DFT results

[r²SCAN] low-density a-InGaZnO4 model with ρ = 5.24 g·cm⁻³, O atom (bonded to 3 In; 3.39 Å from the defect) at an O vacancy (charge 0; the missing O was bonded to 3 In and 1 Zn; nearest metals In at 1.5 Å, In at 2.0 Å, Zn at 2.8 Å, In at 2.8 Å and In at 3.3 Å) (remark: such values missed their lab check; a learned potential made the glass): ¹⁷O quadrupolar coupling constant C_Q = 5.57 MHz, η_Q = 0.49